{"compound": "ReSi", "space_group": "P213", "system": "Ru substituting for Re, 1 in 16", "method": "PBEsol", "lattice constant a [Å]": 4.760, "mean distance from the doped site to its 13 nearest neighbours [Å]": 2.712, "change in volume per atom [%]": -0.247}
{"compound": "NaLiO", "space_group": "No. 62", "method": "PBEsol", "mean electronic relative permittivity": 2.992, "long-wavelength refractive index (mean over directions)": 1.730}
{"compound": "AgInTe₂(112̄0) slab", "space_group": "No. 160", "system": "d_slab = 4.7 Å", "method": "PBE", "electron affinity [eV]": 3.9}
{"compound": "Hf₂Ti₂CN₃", "space_group": "No. 160", "system": "neutral C-site vacancy, periodic cell with 32 atoms", "method": "PBEsol", "mean outward shift of the defect site's first shell of neighbours [Å]": 0.077, "largest shift of a host atom [Å]": 0.108}
{"compound": "LaCu₂Ge₂(100) slab", "space_group": "No. 139", "system": "d_slab = 4.2 Å", "method": "PBE", "remark": "doubtful: it includes the strain energy of another functional's geometry", "surface energy [J/m²]": 1.3}
{"compound": "Tl₃GaAl₄", "space_group": "No. 166", "method": "MACE-MPA-0 (machine-learned potential)", "remark": "doubtful: the cell and its end members may not have kept one structure", "energy of mixing from GaAl and TlAl in the R-3m structure [meV/atom]": 47.65}
{"compound": "rutile GeO₂(110) slab", "space_group": "No. 136", "system": "d_slab = 6.3 Å", "method": "PBEsol", "electron affinity [eV]": 6.3}
{"compound": "Cd₂Zn₂TeSe₃", "space_group": "No. 42", "method": "Stillinger-Weber (force field)", "shear modulus (Hill average) [GPa]": 30.00, "Young's modulus (Hill average) [GPa]": 77.19, "highest zone-centre vibration of the computed cell [cm⁻¹]": 306.4, "energy of mixing from CdZnTe2 and CdZnSe2 in the P-4m2 structure [meV/atom]": 11.40, "Poisson's ratio (Hill average)": 0.286, "longitudinal speed of sound in a polycrystal [km/s]": 4.223}
{"compound": "SnSiC₂", "space_group": "No. 156", "system": "neutral Sn-site vacancy (site 2 of 2), relative to the pure elements, supercell of 32 atoms", "method": "PBEsol", "formation energy [eV]": 5.8}
{"compound": "BiSbTe₃", "space_group": "No. 160", "system": "ultrathin sheet, layer count 2", "method": "PBE+D3", "remark": "doubtful", "electron affinity [eV]": 4.2}
{"compound": "SrI2", "space_group": "Pnma", "system": "Te substituting for I (3-fold site), 1 in 16", "method": "PBE", "remark": "doubtful", "largest spin moment on one atom [μB]": 0.332}
{"compound": "MgFeB₄", "space_group": "No. 191", "system": "In atom occupying a Mg lattice site, 1/4 substitution", "method": "PBE", "substitution energy [eV]": 2.5}
{"compound": "D03-ordered Fe₃Al", "system": "Si atom occupying an Al lattice site, 1/8 substitution", "method": "PBEsol", "lattice constant a [Å]": 5.645, "mean distance from the doped site to its 8 nearest neighbours [Å]": 2.393, "change in volume per atom [%]": -0.798}
{"compound": "GaAlSbAs", "space_group": "No. 160", "method": "PBEsol", "formation energy [eV per atom]": -0.2}
{"compound": "KAgO₂(010) slab", "space_group": "No. 14", "system": "d_slab = 5.6 Å", "method": "PBEsol", "ionization potential [eV]": 4.3}
{"compound": "Ba₂SbVO₆", "space_group": "No. 6", "method": "PBE", "volume [Å³ per atom]": 19}
{"compound": "Ti₂CN", "space_group": "No. 166", "method": "MACE-MPA-0 (machine-learned potential)", "volume [Å³ per atom]": 10}
{"compound": "CuScAsCl", "space_group": "R3m", "method": "LDA", "net magnetic moment [μB per atom]": 0.0}
{"compound": "Al₄AsSb₂P", "space_group": "No. 6", "method": "PBE", "theoretical widest gap near the Fermi level [eV]": 0.332, "theoretical gap between filled and empty levels [eV]": 0.332}
{"compound": "K₃P(0001) slab", "space_group": "No. 194", "system": "d_slab = 10.1 Å", "method": "PBE", "electron affinity [eV]": 1.8}
{"compound": "Ge₇C", "space_group": "No. 12", "system": "neutral C self-interstitial, periodic cell with 32 atoms", "method": "r2SCAN+rVV10", "density of states within about 0.4 eV of the Fermi level [states/eV per atom]": 0.152}
{"compound": "SiGe(001) slab", "space_group": "No. 15", "system": "9.6 Å thick hydrogen-passivated film", "method": "r2SCAN+rVV10", "electron affinity [eV]": 3.8}
{"compound": "Zr₄PtZn(100) slab", "space_group": "No. 12", "system": "d_slab = 10.7 Å", "method": "MACE-MPA-0 (machine-learned potential)", "surface energy [J/m²]": 1.9}
{"compound": "AlHfN2F", "space_group": "P-6m2", "method": "revPBE", "remark": "doubtful: it includes the strain energy of another functional's geometry", "formation energy [eV per atom]": -1.4}